Simulation summary

| Formula | Case | Method | Remark | Result |
|---|---|---|---|---|
| InP (space group F-43m) doped with 6.1×10²⁰ cm⁻³ Sb occupying 3.12% of the P sublattice | without spin-orbit coupling, r2SCAN+rVV10 cell size and shape kept as before doping, periodically spaced neutral dopants | DFT-r2SCAN | not checked against measurements | rms electron–impurity matrix element times supercell volume at momentum transfer 0.93 Å⁻¹, 0.90 eV from the band edge 61 eV Å³ |
| α-Ga2O3 (R-3c) with H on 1.04% of the O sites (6.5×10²⁰ cm⁻³) | periodic array of neutral dopants, at the undoped r2SCAN lattice, no spin-orbit coupling | TASK on r2SCAN geometries | not checked against measurements | rms electron–impurity matrix element times supercell volume at momentum transfer 0.59 Å⁻¹, 1.04 eV from the band edge 220 eV Å³ |
| R3m phase of InGaZnO4 with lanthanum impurities occupying 6.25% of the zinc lattice sites (7.7×10²⁰ per cm³) | layered Ga/Zn ordering, periodically repeated neutral impurities, r2SCAN lattice of the pure host crystal, spin-orbit coupling not included | TASK on r2SCAN geometries | not checked against measurements | rms electron–impurity matrix element times supercell volume at momentum transfer 0.60 Å⁻¹, 1.09 eV from the band edge 16 eV Å³ |
| 2H-WSe2 (P63/mmc) with a substitutional O_Se density of 3.2×10²⁰ cm⁻³ (1% of the Se sublattice) | periodically doped bulk layered solid, neutral dopants, cell held at the pristine r2SCAN+rVV10 size and shape, no spin-orbit interaction | r2SCAN on r2SCAN+rVV10 geometries | not checked against measurements | rms electron–impurity matrix element times supercell volume at momentum transfer 0.76 Å⁻¹, 0.01 eV from the band edge 10 eV Å³ |
| InP (space group F-43m) doped with 3.1×10²⁰ cm⁻³ As occupying 1.56% of the P sublattice | without spin-orbit coupling, r2SCAN+rVV10 cell size and shape kept as before doping, periodically spaced neutral dopants | DFT-r2SCAN | not checked against measurements | rms electron–impurity matrix element times supercell volume at momentum transfer 0.93 Å⁻¹, 0.88 eV from the band edge 11 eV Å³ |
| AlAs (space group F-43m) doped with 3.4×10²⁰ cm⁻³ S occupying 1.56% of the As sublattice | periodic dopants in charge state q = 0, undoped lattice parameters from r2SCAN, w/o SOC | HSE06 on r2SCAN geometries | not checked against measurements | rms electron–impurity matrix element times supercell volume at momentum transfer 1.11 Å⁻¹, 0.00 eV from the band edge 59 eV Å³ |
| BAs (F-43m) with Te on 3.12% of the As sites (1.1×10²¹ cm⁻³) | periodic array of neutral dopants, at the undoped r2SCAN lattice, no spin-orbit coupling | LAK on r2SCAN geometries | not checked against measurements | rms electron–impurity matrix element times supercell volume at momentum transfer 0.66 Å⁻¹, 0.01 eV from the band edge 31 eV Å³ |
| diamond (Fd-3m) with Sb on 1.56% of the C sites (2.8×10²¹ cm⁻³) | periodic array of neutral dopants, at the undoped r2SCAN lattice, no spin-orbit coupling | HSE06 on r2SCAN geometries | not checked against measurements | rms electron–impurity matrix element times supercell volume at momentum transfer 0.88 Å⁻¹, 0.00 eV from the band edge 54 eV Å³ |
| wurtzite CdSe (P6₃mc) with an Cl-for-Se substitution of 6.25%, 1.1×10²¹ per cm³ | without spin-orbit coupling, r2SCAN+rVV10 cell size and shape kept as before doping, periodically spaced neutral dopants | LAK on r2SCAN geometries | not checked against measurements | rms electron–impurity matrix element times supercell volume at momentum transfer 0.45 Å⁻¹, 0.98 eV from the band edge 79 eV Å³ |
| niobium-doped c-SrTiO3 (Pm-3m) (Nb on 6.25% of Ti sites, 1.0×10²¹ Nb atoms per cm³) | periodic dopants in charge state q = 0, undoped lattice parameters from r2SCAN, w/o SOC | LAK on r2SCAN geometries | not checked against measurements; forms that distort the whole host were lower | rms electron–impurity matrix element times supercell volume at momentum transfer 0.80 Å⁻¹, 0.09 eV from the band edge 25 eV Å³ |
| α-Ga2O3 (R-3c) with a 3.12% Al fraction on the Ga sublattice (1.3×10²¹ cm⁻³) | periodic dopants in charge state q = 0, undoped lattice parameters from r2SCAN, w/o SOC | DFT-r2SCAN | not checked against measurements | rms electron–impurity matrix element times supercell volume at momentum transfer 0.70 Å⁻¹, 1.31 eV from the band edge 27 eV Å³ |
| 2H-WSe2 (P63/mmc) with Br on 2.08% of the Se sites (6.7×10²⁰ cm⁻³) | bulk layered crystal, periodic array of neutral dopants, at the undoped r2SCAN+rVV10 lattice, no spin-orbit coupling | LAK on r2SCAN+rVV10 geometries | not checked against measurements | rms electron–impurity matrix element times supercell volume at momentum transfer 0.64 Å⁻¹, 0.01 eV from the band edge 47 eV Å³ |
| α-Ga2O3 (R-3c) with a 4.17% F fraction on the O sublattice (2.6×10²¹ cm⁻³) | periodic dopants in charge state q = 0, undoped lattice parameters from r2SCAN, w/o SOC | LAK on r2SCAN geometries | not checked against measurements | rms electron–impurity matrix element times supercell volume at momentum transfer 0.86 Å⁻¹, 1.91 eV from the band edge 18 eV Å³ |
| bulk ZnO (P63mc) in which vanadium occupies 2.78% of the zinc positions (impurity density 1.2×10²¹ cm⁻³) | periodic dopants in charge state q = 0, undoped lattice parameters from r2SCAN, w/o SOC | HSE06 on r2SCAN geometries | not checked against measurements | rms electron–impurity matrix element times supercell volume at momentum transfer 0.60 Å⁻¹, 1.05 eV from the band edge 15 eV Å³ |
| cubic SrTiO3 (Pm-3m) with Ta on 12.5% of the Ti sites (2.1×10²¹ cm⁻³) | periodic array of neutral dopants, at the undoped r2SCAN lattice, no spin-orbit coupling | HSE06 on r2SCAN geometries | not checked against measurements; forms that distort the whole host were lower | rms electron–impurity matrix element times supercell volume at momentum transfer 0.80 Å⁻¹, 0.09 eV from the band edge 21 eV Å³ |
| α-Ga2O3 (R-3c) with a 3.12% Mo fraction on the Ga sublattice (1.3×10²¹ cm⁻³) | periodic dopants in charge state q = 0, undoped lattice parameters from r2SCAN, w/o SOC | TASK on r2SCAN geometries | not checked against measurements | rms electron–impurity matrix element times supercell volume at momentum transfer 0.70 Å⁻¹, 1.31 eV from the band edge 49 eV Å³ |
| Bi-doped diamond (Fd-3m) with [Bi] = 2.8×10²¹ cm⁻³ (1.56 at.% on C sites) | periodic dopants in charge state q = 0, undoped lattice parameters from r2SCAN, w/o SOC | TASK on r2SCAN geometries | not checked against measurements; its carriers are neither clearly free nor bound | rms electron–impurity matrix element times supercell volume at momentum transfer 0.88 Å⁻¹, 0.00 eV from the band edge 15 eV Å³ |
| R3m phase of InGaZnO4 with yttrium impurities occupying 6.25% of the indium lattice sites (7.7×10²⁰ per cm³) | layered Ga/Zn ordering, periodically repeated neutral impurities, r2SCAN lattice of the pure host crystal, spin-orbit coupling not included | TASK on r2SCAN geometries | not checked against measurements | rms electron–impurity matrix element times supercell volume at momentum transfer 0.60 Å⁻¹, 1.09 eV from the band edge 45 eV Å³ |
| GaN (P63mc) with Sb on 1.39% of the N sites (6.1×10²⁰ cm⁻³) | periodic array of neutral dopants, at the undoped r2SCAN lattice, no spin-orbit coupling | LAK on r2SCAN geometries | not checked against measurements | rms electron–impurity matrix element times supercell volume at momentum transfer 0.40 Å⁻¹, 0.65 eV from the band edge 51 eV Å³ |
| ZnSe:I (F-43m, [I] = 1.4×10²¹ cm⁻³, 6.25% of the Se sublattice) | periodic dopants in charge state q = 0, undoped lattice parameters from r2SCAN, w/o SOC | HSE06 on r2SCAN geometries | not checked against measurements | rms electron–impurity matrix element times supercell volume at momentum transfer 1.11 Å⁻¹, 1.25 eV from the band edge 25 eV Å³ |